With transition-state theory on r²SCAN+rVV10, we obtain for the reaction Si3H8(g) + H* → SiH3* + Si2H6(g) (exchange with a surface group; the molecule's Si atom gives one of its own H atoms to the leaving group, and takes the surface's) at a surface Si atom on H-covered Si(001)-2×1, with one P atom just under the site (2.36 nm² cell) (remark: not checked against measurements; its electronic state is in doubt; other bonds change too) a log10 of the rate in s⁻¹ per unoccupied site for gas-phase reactant at 1 Torr crossing the barrier at 400 °C of -7.6, a log10 of the rate in s⁻¹ per unoccupied site for gas-phase reactant at 1 Torr crossing the barrier at 600 °C of -5.2, a log10 of the rate in s⁻¹ per unoccupied site for gas-phase reactant at 1 Torr crossing the barrier at 800 °C of -3.7, a log10 of the rate in s⁻¹ per unoccupied site for gas-phase reactant at 1 Torr crossing the barrier at 1000 °C of -2.7, a common logarithm of the rate constant in s⁻¹ for the adsorbed reactant to cross the barrier at 400 °C of 1.8 and a common logarithm of the rate constant in s⁻¹ for the adsorbed reactant to cross the barrier at 600 °C of 4.6.
With transition-state theory on r²SCAN+rVV10, we obtain for the etch step (*O)2SiF2 + H2O(g) → (*O)SiF2(OH) + *OH (H2O breaking the Si-O back bond; once the site has reacted with 1 HF) on α-cristobalite SiO2(101) with 4.9 F per nm² (1.63 nm² cell) (remark: this method missed its lab check on barriers; a lower path may exist) a log10 of the forward rate per vacant site (s⁻¹) from the gas at a reactant partial pressure of 1 Torr and 25 °C of -11.3, a log10 of the forward rate per vacant site (s⁻¹) from the gas at a reactant partial pressure of 1 Torr and 250 °C of -5.6, a log10 of the forward rate per vacant site (s⁻¹) from the gas at a reactant partial pressure of 1 Torr and 600 °C of -2.4, a log10 of the rate constant in s⁻¹ for passage from the adsorbed state through the TS at 25 °C of -6.4, a log10 of the rate constant in s⁻¹ for passage from the adsorbed state through the TS at 250 °C of 1.1 and a log10 of the rate constant in s⁻¹ for passage from the adsorbed state through the TS at 600 °C of 5.1.
Calculations on the etch step (*Si)2(*SiH)Si(NH2) + H2O(g) → (*Si)2Si(NH2)(OH) + *SiH2 (H2O breaking the Si-Si dimer bond) on H/Si(100)-(2×1) with H-Si-Si-H dimers (1.18 nm² cell) with transition-state theory on r²SCAN+rVV10 (remark: this method missed its lab check on barriers) yield a log10 of the forward rate per vacant site (s⁻¹) from the gas at a reactant partial pressure of 1 Torr and 25 °C of -15.1, a log10 of the forward rate per vacant site (s⁻¹) from the gas at a reactant partial pressure of 1 Torr and 250 °C of -7.8, a log10 of the forward rate per vacant site (s⁻¹) from the gas at a reactant partial pressure of 1 Torr and 600 °C of -3.8, a log10 of the rate constant in s⁻¹ for passage from the adsorbed state through the TS at 25 °C of -9.7, a log10 of the rate constant in s⁻¹ for passage from the adsorbed state through the TS at 250 °C of -0.4 and a log10 of the rate constant in s⁻¹ for passage from the adsorbed state through the TS at 600 °C of 4.5.
Calculations on the reaction SnCl2(g) + H* → SnHCl2* (insertion in a surface bond) at a surface Ge atom next to Si on H/Si(001)-(2×1) surface (2.36 nm² cell) with transition-state theory on HSE06-D3(BJ)//r²SCAN+rVV10 (remark: not checked against measurements) yield a log10 of the gas-surface reaction rate per available site (s⁻¹) at a reactant partial pressure of 1 Torr and 400 °C of -3.7, a log10 of the gas-surface reaction rate per available site (s⁻¹) at a reactant partial pressure of 1 Torr and 600 °C of -2.4, a log10 of the gas-surface reaction rate per available site (s⁻¹) at a reactant partial pressure of 1 Torr and 800 °C of -1.6, a log10 of the gas-surface reaction rate per available site (s⁻¹) at a reactant partial pressure of 1 Torr and 1000 °C of -1.0, a lg(k/s⁻¹) for passage over the barrier from the adsorbed state at 400 °C of 1.9 and a lg(k/s⁻¹) for passage over the barrier from the adsorbed state at 600 °C of 4.4.
Calculations on the ligand transfer F* + SiHCl(CH3)2 → Cl* + SiHF(CH3)2, which hands Cl to a top Al atom (originally bonded to 4 F and 2 O) on amorphous form of AlOF (1.39 nm² cell) with transition-state theory on HSE06-D3(BJ)//r²SCAN+rVV10 (remark: r2SCAN+rVV10 missed its lab check on barriers; one site of one small amorphous model; the starting site has a lower form) yield a base-10 logarithm of the forward rate per unoccupied site in s⁻¹, from the gas at 1 Torr, 150 °C of -4.7, a base-10 logarithm of the forward rate per unoccupied site in s⁻¹, from the gas at 1 Torr, 250 °C of -3.7, a base-10 logarithm of the forward rate per unoccupied site in s⁻¹, from the gas at 1 Torr, 350 °C of -2.9, a lg(k/s⁻¹) at 150 °C, reactant already adsorbed of -2.1, a lg(k/s⁻¹) at 250 °C, reactant already adsorbed of 0.7 and a lg(k/s⁻¹) at 350 °C, reactant already adsorbed of 2.6.
With transition-state theory on HSE06-D3(BJ)//r²SCAN+rVV10, we obtain for the reaction O-GaMe2* + O → O-GaMe(CH2)* + OH (hydrogen abstraction by a radical; following O-H* + GaMe3 → O-GaMe2* + CH4; the grafted Ga is bonded to one O and one OH of the surface) on hydroxylated β-Ga₂O₃(010) with 5.8 terminal and 5.8 bridging OH/nm² (1.37 nm² cell) (remark: not checked against measurements; a spin crossing wasn't calculated) a log10 of the rate in s⁻¹ per unoccupied site for gas-phase reactant at 1 Torr crossing the barrier at 300 °C of 5.0, a log10 of the rate in s⁻¹ per unoccupied site for gas-phase reactant at 1 Torr crossing the barrier at 400 °C of 4.9, a common logarithm of the rate constant in s⁻¹ for the adsorbed reactant to cross the barrier at 100 °C of 10.3, a common logarithm of the rate constant in s⁻¹ for the adsorbed reactant to cross the barrier at 200 °C of 10.7, a common logarithm of the rate constant in s⁻¹ for the adsorbed reactant to cross the barrier at 300 °C of 11.0 and a common logarithm of the rate constant in s⁻¹ for the adsorbed reactant to cross the barrier at 400 °C of 11.2.
Calculations on the etch step CH3F(g) → CH3 (on 2 Ni) + F (on 1 Si) (CH3F breaking its C-F bond) on uncovered (010) face of NiSi in the Pnma axis convention where b is the smallest lattice constant (1.13 nm² cell) with transition-state theory on r²SCAN+rVV10 (remark: not checked against measurements; the surface is metastable, as it has a lower form) yield a base-10 logarithm of the forward rate per unoccupied site in s⁻¹, from the gas at 1 Torr, 25 °C of -0.6, a base-10 logarithm of the forward rate per unoccupied site in s⁻¹, from the gas at 1 Torr, 250 °C of 0.8, a base-10 logarithm of the forward rate per unoccupied site in s⁻¹, from the gas at 1 Torr, 600 °C of 1.9, a lg(k/s⁻¹) at 25 °C, reactant already adsorbed of 4.2, a lg(k/s⁻¹) at 250 °C, reactant already adsorbed of 7.7 and a lg(k/s⁻¹) at 600 °C, reactant already adsorbed of 9.7.
With transition-state theory on r²SCAN+rVV10, we obtain for the reaction P(SiH3)3(g) + Cl* → P(SiH3)2* + SiH3Cl(g) (exchange with a surface group; the two bonds swap partners) at a surface Ge atom on Cl-covered Ge(110) (1.36 nm² cell) (remark: not checked against measurements; includes the strain of a crowded layer) a log10 of the rate in s⁻¹ per unoccupied site for gas-phase reactant at 1 Torr crossing the barrier at 300 °C of -19.3, a log10 of the rate in s⁻¹ per unoccupied site for gas-phase reactant at 1 Torr crossing the barrier at 400 °C of -16.6, a log10 of the rate in s⁻¹ per unoccupied site for gas-phase reactant at 1 Torr crossing the barrier at 500 °C of -14.5, a common logarithm of the rate constant in s⁻¹ for the adsorbed reactant to cross the barrier at 300 °C of -11.4, a common logarithm of the rate constant in s⁻¹ for the adsorbed reactant to cross the barrier at 400 °C of -8.3 and a common logarithm of the rate constant in s⁻¹ for the adsorbed reactant to cross the barrier at 500 °C of -6.0.
Calculations on the reaction PH3(g) → PH2* + H* (dissociative adsorption) at the two atoms of one dimer (bare Si and bare Si) on clean Si0.25Ge0.75(001)-2×1, strained to the lattice of Si (−3.0%) (2.36 nm² cell) with transition-state theory on RPBE//r²SCAN+rVV10 (remark: r2SCAN+rVV10 missed its lab check on barriers; one random arrangement of the alloy) yield a log10 of the rate in s⁻¹ per unoccupied site for gas-phase reactant at 1 Torr crossing the barrier at 300 °C of 1.0, a log10 of the rate in s⁻¹ per unoccupied site for gas-phase reactant at 1 Torr crossing the barrier at 400 °C of 1.2, a log10 of the rate in s⁻¹ per unoccupied site for gas-phase reactant at 1 Torr crossing the barrier at 500 °C of 1.3, a common logarithm of the rate constant in s⁻¹ for the adsorbed reactant to cross the barrier at 300 °C of 7.3, a common logarithm of the rate constant in s⁻¹ for the adsorbed reactant to cross the barrier at 400 °C of 8.0 and a common logarithm of the rate constant in s⁻¹ for the adsorbed reactant to cross the barrier at 500 °C of 8.6.
With transition-state theory on RPBE//r²SCAN+rVV10, we obtain for the reaction N-SiH2Cl* + H → N-SiHCl* + H2 (hydrogen abstraction by a radical; following N-H* + SiH2Cl2 → N-SiH2Cl* + HCl; the grafted Si is bonded to one NH of the surface) on β-Si₃N₄ (0001) surface with NH₂ and NH densities of 6.0 and 6.0 nm⁻², respectively (1.50 nm² cell) (remark: not checked against measurements) a log10 of the rate in s⁻¹ per unoccupied site for gas-phase reactant at 1 Torr crossing the barrier at 100 °C of 4.8, a log10 of the rate in s⁻¹ per unoccupied site for gas-phase reactant at 1 Torr crossing the barrier at 200 °C of 5.0, a log10 of the rate in s⁻¹ per unoccupied site for gas-phase reactant at 1 Torr crossing the barrier at 300 °C of 5.1 and a log10 of the rate in s⁻¹ per unoccupied site for gas-phase reactant at 1 Torr crossing the barrier at 400 °C of 5.2.
With transition-state theory on RPBE//r²SCAN+rVV10, we obtain for the reaction NH3(g) + H* → NH2* + H2(g) (exchange with a surface group; the molecule's H atom bonds to the surface group's H atom, and the rest of the molecule stays on the surface) at a surface Al atom on otherwise adsorbate-free AlN(11-20) surface (1.07 nm² cell) (remark: not checked against measurements; a higher saddle may lie on the way; the barrier may be largely the molecule's release from another site) a log10 of the rate in s⁻¹ per unoccupied site for gas-phase reactant at 1 Torr crossing the barrier at 1100 °C of 1.8, a log10 of the rate in s⁻¹ per unoccupied site for gas-phase reactant at 1 Torr crossing the barrier at 1350 °C of 2.0, a log10 of the rate in s⁻¹ per unoccupied site for gas-phase reactant at 1 Torr crossing the barrier at 1600 °C of 2.1, a common logarithm of the rate constant in s⁻¹ for the adsorbed reactant to cross the barrier at 1100 °C of 7.7, a common logarithm of the rate constant in s⁻¹ for the adsorbed reactant to cross the barrier at 1350 °C of 8.5 and a common logarithm of the rate constant in s⁻¹ for the adsorbed reactant to cross the barrier at 1600 °C of 9.2.
With transition-state theory on HSE06-D3(BJ)//r²SCAN+rVV10, we obtain for the reaction PH3(g) → PH2* + H* (dissociative adsorption; PH2 goes to the Si atom and H to the Sb atom) at the two atoms of one dimer (bare Si and bare Sb) on clean (001) surface of silicon with 2×1 periodicity (2.36 nm² cell) (remark: r2SCAN+rVV10 missed its lab check on barriers; its electronic state is in doubt) a log10 of the rate in s⁻¹ per unoccupied site for gas-phase reactant at 1 Torr crossing the barrier at 400 °C of 0.8, a log10 of the rate in s⁻¹ per unoccupied site for gas-phase reactant at 1 Torr crossing the barrier at 600 °C of 1.3, a log10 of the rate in s⁻¹ per unoccupied site for gas-phase reactant at 1 Torr crossing the barrier at 800 °C of 1.6 and a log10 of the rate in s⁻¹ per unoccupied site for gas-phase reactant at 1 Torr crossing the barrier at 1000 °C of 1.8.
Calculations on the reaction H(g) + F* → HF(g) (abstraction by a radical) at a surface C atom at a step's edge on otherwise H-passivated 4H-SiC(0001) surface with bilayer-high steps (a neighbouring C bears H, 2.62 nm² cell) with transition-state theory on r²SCAN+rVV10 (remark: this method missed its lab check on barriers; a barrierless path may exist) yield a log10 of the rate in s⁻¹ per unoccupied site for gas-phase reactant at 1 Torr crossing the barrier at 1100 °C of 4.0, a log10 of the rate in s⁻¹ per unoccupied site for gas-phase reactant at 1 Torr crossing the barrier at 1350 °C of 4.3 and a log10 of the rate in s⁻¹ per unoccupied site for gas-phase reactant at 1 Torr crossing the barrier at 1600 °C of 4.5.
With transition-state theory on HSE06-D3(BJ)//r²SCAN+rVV10, we obtain for the ligand transfer F* + SiHCl(CH3)2 → Cl* + SiHF(CH3)2, which hands Cl to a top Al atom (originally bonded to 2 O and 2 F) on amorphous Al2O3 with 7.2 F per nm² (1.11 nm² cell) (remark: r2SCAN+rVV10 missed its lab check on barriers; one patch of a glass that a learned potential made; the barrier may be largely the molecule's release from another site; the surface is metastable, as it has a lower form) a base-10 logarithm of the forward rate per unoccupied site in s⁻¹, from the gas at 1 Torr, 150 °C of -1.1, a base-10 logarithm of the forward rate per unoccupied site in s⁻¹, from the gas at 1 Torr, 250 °C of -0.9, a base-10 logarithm of the forward rate per unoccupied site in s⁻¹, from the gas at 1 Torr, 350 °C of -0.7, a lg(k/s⁻¹) at 150 °C, reactant already adsorbed of 0.9, a lg(k/s⁻¹) at 250 °C, reactant already adsorbed of 3.1 and a lg(k/s⁻¹) at 350 °C, reactant already adsorbed of 4.6.
Calculations on the reaction O-Hf(C5H5)(NMe2)2* + H2O → O-Hf(C5H5)(NMe2)(OH)* + HNMe2 (co-reactant's ligand exchange; following O-H* + HfCp(NMe2)3 → O-Hf(C5H5)(NMe2)2* + HNMe2; the grafted Hf is bonded to two O of the surface) on hydroxylated monoclinic HfO2(-111), with 2.3 terminal OH and 2.3 bridging OH per nm² (1.31 nm² cell) with transition-state theory on rev-vdW-DF2//r²SCAN+rVV10 (remark: r2SCAN+rVV10 missed its lab check on barriers; a higher saddle may lie on the way; the barrier may be largely the molecule's release from another site) yield a log10 of the rate in s⁻¹ per unoccupied site for gas-phase reactant at 1 Torr crossing the barrier at 300 °C of -5.8, a log10 of the rate in s⁻¹ per unoccupied site for gas-phase reactant at 1 Torr crossing the barrier at 400 °C of -4.7, a common logarithm of the rate constant in s⁻¹ for the adsorbed reactant to cross the barrier at 100 °C of -13.2, a common logarithm of the rate constant in s⁻¹ for the adsorbed reactant to cross the barrier at 200 °C of -7.7, a common logarithm of the rate constant in s⁻¹ for the adsorbed reactant to cross the barrier at 300 °C of -4.2 and a common logarithm of the rate constant in s⁻¹ for the adsorbed reactant to cross the barrier at 400 °C of -1.7.
With transition-state theory on rev-vdW-DF2//r²SCAN+rVV10, we obtain for the reaction H2(g) + C2H5* → H* + C2H6(g) (exchange with a surface group; the molecule's H atom bonds to the surface group's C atom, and the rest of the molecule stays on the surface) at a surface Ga atom on H-precovered GaN(0001), reaction site excepted (H on three top atoms in four, a neighbouring Ga bears H, 1.05 nm² cell) (remark: not checked against measurements) a log10 of the rate in s⁻¹ per unoccupied site for gas-phase reactant at 1 Torr crossing the barrier at 700 °C of -0.9, a log10 of the rate in s⁻¹ per unoccupied site for gas-phase reactant at 1 Torr crossing the barrier at 900 °C of -0.1 and a log10 of the rate in s⁻¹ per unoccupied site for gas-phase reactant at 1 Torr crossing the barrier at 1100 °C of 0.5.
With transition-state theory on ωB97M-V//r²SCAN+rVV10, we obtain for the reaction O-H* + MoO2Cl2 → O-MoO2Cl* + HCl (first ligand exchange) on hydroxylated anatase TiO₂(001) (4.7 terminal OH nm⁻²) (1.28 nm² cell) (remark: r2SCAN+rVV10 missed its lab check on barriers; the products lie above the transition state) a log10 of the rate in s⁻¹ per unoccupied site for gas-phase reactant at 1 Torr crossing the barrier at 100 °C of 3.2, a log10 of the rate in s⁻¹ per unoccupied site for gas-phase reactant at 1 Torr crossing the barrier at 200 °C of 2.3, a log10 of the rate in s⁻¹ per unoccupied site for gas-phase reactant at 1 Torr crossing the barrier at 300 °C of 1.8 and a log10 of the rate in s⁻¹ per unoccupied site for gas-phase reactant at 1 Torr crossing the barrier at 400 °C of 1.5.
Calculations on the reaction O-Hf(NEtMe)3* + H2O → O-Hf(NEtMe)2(OH)* + HNEtMe (co-reactant's ligand exchange; following O-H* + Hf(NEtMe)4 → O-Hf(NEtMe)3* + HNEtMe; the grafted Hf is bonded to two O and one OH of the surface) on monoclinic ZrO₂(001) with a bridging hydroxyl coverage of 7.5 OH/nm² (1.07 nm² cell) with transition-state theory on rev-vdW-DF2//r²SCAN+rVV10 (remark: r2SCAN+rVV10 missed its lab check on barriers; a higher saddle may lie on the way; the barrier may be largely the molecule's release from another site) yield a log10 of the rate in s⁻¹ per unoccupied site for gas-phase reactant at 1 Torr crossing the barrier at 100 °C of 2.0, a log10 of the rate in s⁻¹ per unoccupied site for gas-phase reactant at 1 Torr crossing the barrier at 200 °C of 1.9, a log10 of the rate in s⁻¹ per unoccupied site for gas-phase reactant at 1 Torr crossing the barrier at 300 °C of 1.9, a log10 of the rate in s⁻¹ per unoccupied site for gas-phase reactant at 1 Torr crossing the barrier at 400 °C of 1.9, a common logarithm of the rate constant in s⁻¹ for the adsorbed reactant to cross the barrier at 100 °C of 2.7 and a common logarithm of the rate constant in s⁻¹ for the adsorbed reactant to cross the barrier at 200 °C of 4.7.
Calculations on the reaction O-Hf(NEtMe)3* + H2O → O-Hf(NEtMe)2(OH)* + HNEtMe (co-reactant's ligand exchange; following O-H* + Hf(NEtMe)4 → O-Hf(NEtMe)3* + HNEtMe; the grafted Hf is bonded to one O and one OH of the surface) on amorphous Ta2O5 with 4.7 OH per nm² (1.27 nm² cell) with transition-state theory on ωB97M-V//r²SCAN+rVV10 (remark: r2SCAN+rVV10 missed its lab check on barriers; a barrierless path may exist; a higher saddle may lie on the way; one patch of a glass that a learned potential made) yield a log10 of the rate in s⁻¹ per unoccupied site for gas-phase reactant at 1 Torr crossing the barrier at 100 °C of 3.8, a log10 of the rate in s⁻¹ per unoccupied site for gas-phase reactant at 1 Torr crossing the barrier at 200 °C of 3.3, a log10 of the rate in s⁻¹ per unoccupied site for gas-phase reactant at 1 Torr crossing the barrier at 300 °C of 3.0, a log10 of the rate in s⁻¹ per unoccupied site for gas-phase reactant at 1 Torr crossing the barrier at 400 °C of 2.8, a common logarithm of the rate constant in s⁻¹ for the adsorbed reactant to cross the barrier at 100 °C of 5.1 and a common logarithm of the rate constant in s⁻¹ for the adsorbed reactant to cross the barrier at 200 °C of 6.6.
With transition-state theory on HSE06-D3(BJ)//r²SCAN+rVV10, we obtain for the reaction In(CH3)3(g) + H* → In(CH3)2* + CH4(g) (exchange with a surface group; the molecule's C atom bonds to the surface group's H atom, and the rest of the molecule stays on the surface) at a surface N adatom on H-covered InN(0001) surface with (2×2) periodicity and N adatoms (1.30 nm² cell) (remark: not checked against measurements) a log10 of the rate in s⁻¹ per unoccupied site for gas-phase reactant at 1 Torr crossing the barrier at 400 °C of -1.9, a log10 of the rate in s⁻¹ per unoccupied site for gas-phase reactant at 1 Torr crossing the barrier at 550 °C of -1.4, a log10 of the rate in s⁻¹ per unoccupied site for gas-phase reactant at 1 Torr crossing the barrier at 700 °C of -1.0, a common logarithm of the rate constant in s⁻¹ for the adsorbed reactant to cross the barrier at 400 °C of 4.2, a common logarithm of the rate constant in s⁻¹ for the adsorbed reactant to cross the barrier at 550 °C of 5.7 and a common logarithm of the rate constant in s⁻¹ for the adsorbed reactant to cross the barrier at 700 °C of 6.8.
Calculations on the reaction O-H* + MoO2Cl2 → O-MoO2Cl* + HCl (first ligand exchange) on hydroxylated rutile SnO2(110), with 4.7 terminal OH and 4.7 bridging OH per nm² (1.29 nm² cell) with transition-state theory on ωB97M-V//r²SCAN+rVV10 (remark: r2SCAN+rVV10 missed its lab check on barriers; sensitive to the slab's thickness) yield a log10 of the rate in s⁻¹ per unoccupied site for gas-phase reactant at 1 Torr crossing the barrier at 200 °C of 3.6, a log10 of the rate in s⁻¹ per unoccupied site for gas-phase reactant at 1 Torr crossing the barrier at 300 °C of 3.1, a log10 of the rate in s⁻¹ per unoccupied site for gas-phase reactant at 1 Torr crossing the barrier at 400 °C of 2.8, a common logarithm of the rate constant in s⁻¹ for the adsorbed reactant to cross the barrier at 100 °C of 3.8, a common logarithm of the rate constant in s⁻¹ for the adsorbed reactant to cross the barrier at 200 °C of 5.9 and a common logarithm of the rate constant in s⁻¹ for the adsorbed reactant to cross the barrier at 300 °C of 7.2.
With transition-state theory on HSE06-D3(BJ)//r²SCAN+rVV10, we obtain for the reaction GaCl3(g) → GaCl2* + Cl* (dissociative adsorption; GaCl2 goes to the Ga atom and Cl to the As atom) at a threefold atom at the trench's edge and the dimer atom that it bears (bare Ga and bare As) on adsorbate-free GaAs(001)-β2(2×4) (2.55 nm² cell) (remark: r2SCAN+rVV10 missed its lab check on barriers; one fragment hasn't reached its own site) a log10 of the rate in s⁻¹ per unoccupied site for gas-phase reactant at 1 Torr crossing the barrier at 550 °C of 1.2, a log10 of the rate in s⁻¹ per unoccupied site for gas-phase reactant at 1 Torr crossing the barrier at 700 °C of 1.4, a common logarithm of the rate constant in s⁻¹ for the adsorbed reactant to cross the barrier at 400 °C of -0.7, a common logarithm of the rate constant in s⁻¹ for the adsorbed reactant to cross the barrier at 550 °C of 1.9 and a common logarithm of the rate constant in s⁻¹ for the adsorbed reactant to cross the barrier at 700 °C of 3.7.